diamond-cubic Ge, Te_Ge center, neutral, 1e20 defects/cm³ / PBEsol (partly with r2SCAN force constants) + T-matrix and Boltzmann transport (remark: the same calculation in r2SCAN missed its lab check; from a small supercell, whose images affect the defect strongly; the host's gap nearly or wholly closes in this functional; the force constants are rough) / lattice thermal conductivity at 300 K (free paths limited by boundaries to 20 nm) 5.96 W/(m K) / lattice thermal conductivity at 300 K (free paths limited by boundaries to 100 nm) 11.1 W/(m K) / lattice thermal conductivity at 300 K (free paths limited by boundaries to 1000 nm) 18.8 W/(m K)
CH3C(CH2)NCCHN(ads) → CH3C(CH)NCCHN(ads) + H(ads) on CoSi2(110) with mixed Co/Si termination / harmonic transition-state theory on optB88-vdW//rev-vdW-DF2 (remark: the same calculation in rev-vdW-DF2 missed its lab check on barriers) / log10 of the forward rate constant in s⁻¹ (200 °C) 10.4 / log10 of the forward rate constant in s⁻¹ (300 °C) 10.9 / log10 of the forward rate constant in s⁻¹ (400 °C) 11.3 / log10 of the backward rate constant in s⁻¹ (300 °C, per site at unit coverages) 9.5
o-HfO2 (Pca2_1), V_O–Si_Hf, charge +1, spin 1/2, on the O site with 4 Hf at a mean 2.18 Å, about C1 symmetry, nucleus: Hf with 6 O at 2.02 to 2.26 Å, with the most spin / DD-PBE0 on HSE06 geometries (remark: the electron may be partly the host's own) / net spin on the atom (in its Voronoi cell) 0.296 electrons
amorphous In-Ga-Zn-O (In:Ga:Zn = 10:1:1), O atom (bonded to 3 In and 1 Ga; 2.62 Å from the defect) at an O vacancy holding two H (charge 0; as two H on metals; the missing O was bonded to 3 In and 1 Ga; nearest metals Ga at 1.8 Å, In at 2.3 Å, In at 2.4 Å, In at 2.5 Å and In at 3.6 Å) / DFT-r2SCAN (remark: not checked against measurements; a learned potential made the glass; includes a lasting rearrangement of the glass; with the core hole its sign may differ) / initial-state O 1s binding-energy shift (relative to its element's mean in the defect-free film) 0.25 eV / initial-state O 1s binding-energy shift (relative to the same atom without the defect) 0.07 eV
a C vacancy near the interface of nitrided SiO2 on the polar faces of 4H-SiC, 1.3 Å into the 4H-SiC from interface 1, the Si face, (0001), of 4H-SiC against nitrided SiO2, at a site bonded to 4 Si / DFT-r2SCAN (remark: one site in one model; the defect moves or rebonds away from this site; the same calculation in HSE06 missed its lab check) / transition level above valence band of 4H-SiC (+2/+1) 1.17 eV / transition level above valence band of 4H-SiC (+1/0) 1.57 eV
F on O's site in amorphous In-Ga-Zn oxide (In:Ga:Zn = 1:2:1), at an O site originally bonded to Ga at 1.95 Å, Ga at 1.98 Å, Zn at 2.03 Å, In at 2.16 Å, Fermi level at the conduction band minimum, against ½F2 and ½O2 / HISS (remark: a learned potential made the glass; not checked against measurements; one site in one model) / formation energy (charge +1) -0.72 eV
zinc-blende GaP, O_P–Mg_Ga, charge 0, C3v symmetry / DFT-r2SCAN (remark: the cell may be too small) / bond length Mg-O (at the defect, 64-site cell, one k-point) 2.090 Å / net spin moment 0 μB
bare (110) face of In0.5Ga0.5As, O atom (bonded to As and 2 Ga of the surface) of reacted O3 (split into O2 (on As and Ga) and O (on As and Ga)), coverage 0.69 per nm² / PBEsol ΔSCF on r2SCAN+rVV10 geometries (remark: its lab check passed, but had no case like this; the alloy is an ordered stand-in; other products may be lower) / core-level O 1s binding energy (from the vacuum level of the adsorbate-free surface, calibrated to one measured line) 535.61 eV
2H-AlN, Si_Al–B_Al, charge 0, spin 1/2, about C1 symmetry, nucleus: Al with 4 N at 1.89 to 1.92 Å, 3.11 Å from the atom with the most spin / DD-PBE0 on HSE06 geometries (remark: the isotropic part lacks core polarization) / isotropic ²⁷Al hyperfine coupling a 22.8 MHz / axial ²⁷Al hyperfine coupling b (A∥ = a + 2b) 1.53 MHz
Mg-Ta co-doped m-ZrO2 (P21/c), 6.25 cat% Mg and 12.5 cat% Ta, stress-free, one quasi-random Zr26Ta4Mg2O64 cell / DFT-r2SCAN (remark: not checked against measurements) / energy relative to the polar Pca21 phase -60.2 meV per formula unit
gaseous B(OH2), name: aquaboron / G0W0@ωB97X-D3(BJ)//ωB97X-D3(BJ) (remark: not checked against measurements) / binding energy of occupied level 1 (counted from the highest, with levels of like energy grouped) 6.5 eV / binding energy of occupied level 2 (counted from the highest, with levels of like energy grouped) 9.3 eV / binding energy of occupied level 3 (counted from the highest, with levels of like energy grouped) 10.5 eV / binding energy of occupied level 4 (counted from the highest, with levels of like energy grouped) 15.4 eV / binding energy of occupied level 5 (counted from the highest, with levels of like energy grouped) 18.6 eV / binding energy of occupied level 6 (counted from the highest, with levels of like energy grouped) 21.4 eV
OH-covered a-SiO2 with 4.1 OH nm⁻², reaction O-H* + O-Ni(C5H5)* → (O)2Ni* + CpH (later ligand exchange; following O-H* + NiCp2 → O-Ni(C5H5)* + CpH; the grafted Ni is bonded to one O and one OH of the surface), 1.45 nm² cell / transition-state theory on RPBE//r2SCAN+rVV10 (remark: r2SCAN+rVV10 missed its lab check on barriers; a higher saddle may lie on the way; a lower path may exist; one patch of a glass that a learned potential made) / log10 of the rate constant of crossing the barrier in s⁻¹ (100 °C) -3.9 / log10 of the rate constant of crossing the barrier in s⁻¹ (200 °C) -0.4 / log10 of the rate constant of crossing the barrier in s⁻¹ (300 °C) 1.9 / log10 of the rate constant of crossing the barrier in s⁻¹ (400 °C) 3.5
hydroxylated (001) surface of anatase TiO2, bearing 4.7 terminal OH groups per square nanometre, reaction (O)2Ti(NMe2)2* + H2O → (O)2Ti(NMe2)(OH)* + HNMe2 (co-reactant's ligand exchange; following O-H* + Ti(NMe2)4 → O-Ti(NMe2)3* + HNMe2 and then O-H* + O-Ti(NMe2)3* → (O)2Ti(NMe2)2* + HNMe2; the grafted Ti is bonded to two O of the surface), 1.28 nm² cell / transition-state theory on ωB97M-V//r2SCAN+rVV10 (remark: r2SCAN+rVV10 missed its lab check on barriers; the starting fragment isn't quite the equation's) / log10 of the rate of crossing the barrier in s⁻¹ (from the gas at 1 Torr, per free site, 200 °C) 1.1 / log10 of the rate of crossing the barrier in s⁻¹ (from the gas at 1 Torr, per free site, 300 °C) 1.0 / log10 of the rate of crossing the barrier in s⁻¹ (from the gas at 1 Torr, per free site, 400 °C) 0.9
bare θ-TaN(0001), ending in Ta, surface Ta atom (bonded to H and 3 N; level with the adsorbate-free surface's top heavy atom; one of 3 alike) beside reacted iPrOH (split into C3H7O (on Ta) and H (on Ta)), coverage 1.12 per nm² / RPBE ΔSCF on r2SCAN+rVV10 geometries (remark: its lab check passed, but had no case like this; the surface is metastable, as it has a lower form; its calibration, in a metal, may not carry over; other products may be lower) / core-level Ta 4f7/2 binding energy (from the Fermi level, calibrated to one measured line) 22.65 eV
TS3 (aq.) of HF/H3O⁺ etching of the Zr-O bond in cluster Zr(OH)2F-OZr(OH)3 modelling ZrO2, 3 further explicit waters, etchant at 1 mol/L, its parts already together, a path on which the metal first binds the new group; at this point: Zr-O breaks / ωB97M-V/SMD//B3LYP-D4 / Zr-O Wiberg bond order (bond to the leaving group) 0.07 / intrinsic atomic orbital charge on the central Zr 1.86 e / intrinsic atomic orbital charge on the leaving O -0.81 e
clean (110) facet of RuAl, ordered monolayer of the amine C12H27N (R-NH2 → RNH2*, R = dodecyl), 3.99 molecules per nm², 1 per cell / rev-vdW-DF2 (remark: this kind of calculation missed its lab check; r2SCAN+rVV10's magnetism here may be an artefact; such changes were mostly too negative) / change in work function on coating -2.60 eV
the gas-phase protolysis Pt(CH3)(cod)(OH) + H2O → Pt(cod)(OH)2 + CH4, cod: 1,5-cyclooctadiene / ωB97X-D3(BJ) / reaction entropy at 298 K and 1 bar -14.9 J/(mol K) / zero-point contribution to the reaction enthalpy 1.7 kJ/mol
reaction Mo(NH3)Cp2* → Mo(NH3)(Cp)* + (Cp)* on Mo/N-terminated β-Mo2N(001) / rev-vdW-DF2 (remark: this method puts whole depositions too far uphill; an adsorbate's ring lies on the surface, and has nearly left its metal) / reaction energy (each species adsorbed separately) -0.07 eV
fluorinated rutile GeO2(110) with 5.6 terminal and 5.6 bridging F per nm², etch step *GeF + *O + HF(g) + HF(g) → *GeF-F + *O-H + HF(g) (HF splitting its H-F bond over GeF and O, with a second HF as the proton's relay), 1.07 nm² cell / r2SCAN+rVV10 (remark: not checked against measurements; other bonds change too; sensitive to the slab's thickness) / activation barrier (from the adsorbed state) 2.45 eV / transition-state energy (relative to the separated reactants) 1.64 eV / reverse barrier (from the adsorbed products) 0.71 eV
(2×2)-O_fcc/Ir(111) at θ_O = 0.25, surface Ir atom (bonded to 9 Ir, and to Cl of the adsorbate; 1.2 Å below the adsorbate-free surface's top heavy atom) beside intact adsorbed SiMe2Cl2, coverage 0.98 per nm² / r2SCAN on r2SCAN+rVV10 geometries (remark: at best metastable, as a reacted form is lower) / Bader charge of Ir (ground state) 0.04 e / Bader charge of Ir (with the core hole, counting its charge) -0.12 e
Pca2₁ ZrO2 with 12.5% Ce on the cation sites, clamped to the polar phase's (111) plane at 0% biaxial strain, in its own lowest orientation, one quasi-random Zr28Ce4O64 cell / DFT (LDA) (remark: not checked against measurements) / shortest edge of the pseudocubic cell 5.073 Å / middle edge of the pseudocubic cell 5.097 Å / longest edge of the pseudocubic cell 5.239 Å
a Ge dangling bond (backed by two Ge and one Si) near the interface of SiO2 on relaxed Si0.25Ge0.75(001), 0.5 Å into the Si0.25Ge0.75 from interface 2, total charge 0, reaction: Ge-H + H2O → Ge-OH + H2 / DFT-r2SCAN (remark: one path at one site in one model; the products have a lower arrangement; only H's modes are counted; not checked against measurements) / zero-point correction to the forward barrier (with hydrogen) -0.168 eV / zero-point correction to the forward barrier (with deuterium) -0.119 eV / zero-point correction to the reverse barrier (with hydrogen) -0.092 eV / zero-point correction to the reverse barrier (with deuterium) -0.065 eV / zero-point correction to the reaction energy (with hydrogen) -0.076 eV / zero-point correction to the reaction energy (with deuterium) -0.054 eV
rutile TiO2 with 3 Sb for Ti and 1 Li for Ti in 16 formula units, lowest arrangement found, stress-free, space group C2, the ideal rutile cell's axes a ≤ b, single domain at 0 K and fixed strain / DFT (LDA) (remark: the same calculation in r2SCAN+rVV10 missed its lab check; the rutile cell can't hold a distortion that may lower it; undoped rutile TiO2 comes out much too soft) / permittivity between fields of ±1 MV/cm (along b) 82.6 / polarization induced by 1 MV/cm (along b) 7.23 μC/cm² / energy density stored at 1 MV/cm (along b) 3.32 J/cm³
shorted metal-ferroelectric-metal structure of Pca2_1 ZrO2(001) with Ti-terminated TiN(111) as top and bottom electrodes, 8 cation planes thick, rock-salt TiN strained to fit the film, abrupt single-domain model, polarization counted from cubic fluorite, with 1 O removed for each outermost cation at its top interface, polarized toward the top interface / TASK on r2SCAN+rVV10 geometries (remark: the same calculation in HSE06 missed its lab check; a band edge is near the Fermi level in r2SCAN+rVV10, so carriers may spill into the film; electrons in the film probably pin an interface's barrier; the film became distorted at an interface) / electron barrier (interface that the polarization points away from) 1.01 eV / electron barrier (interface that the polarization points toward) -0.01 eV / hole barrier (interface that the polarization points away from) 4.12 eV / hole barrier (interface that the polarization points toward) 5.14 eV